DFT results

| Crystal | Space group | Method | Result |
|---|---|---|---|
| PdTaBO$_6$ | Pna2$_1$ | DFT-r2SCAN | volume 10.1 A^3/atom |
| RuRh$_2$PtAl$_4$ | P4/mmm | DFT-r2SCAN | net magnetization 0.00 μB per atom |